* InAuMgSe₂ (space group P2₁/m): r2SCAN+rVV10 atomic volume 23 Å³/atom
* AgSbTe₃ (space group P6₃/mmc): r2SCAN+rVV10 atomic volume 30 Å³/atom
* AgNiSbXeF11 (space group C2/c): r2SCAN meta-GGA largest site-resolved magnetic moment 1.65 μ_B, μ0M 0.00 T, energy of the lowest non-ferromagnetic order relative to the ferromagnetic state -24 meV per magnetic atom
* Mn₄Sm₂Ba₂O₁₁ (space group Ibam): r2SCAN meta-GGA modulus of rigidity 83 GPa, E-modulus 207 GPa
* Sc5Ge2 (space group Pnma): r2SCAN meta-GGA (remark: the magnetic order is undecided) largest site-resolved magnetic moment 0.36 μ_B, μ0M 0.00 T, unsigned degree of spin polarisation at EF 0.00 %, energy of the lowest non-ferromagnetic order relative to the ferromagnetic state -1 meV per magnetic atom
* NiCoMnMo4B7N7SeS7Cl6 (space group P-3): r2SCAN+rVV10 atomic volume 16 Å³/atom
* MoO₂F₂ (space group P6₃): HSE06 hybrid DFT calculated band-gap energy 4.4 eV
* Bi₃Cs₄O₂F₁₅ (space group Pmm2), (110) surface plane: r2SCAN meta-GGA VBM depth below vacuum 8.1 eV